When ZnBeSeTe (P3m1) is calculated with PW91, the mh* (harmonic average over directions) is 0.325 m₀.
When WMoZn12 (No. 166) (-3% equibiaxial strain in (0001)) is calculated with PW91, the average volume per atom is 15 Å³ per atom.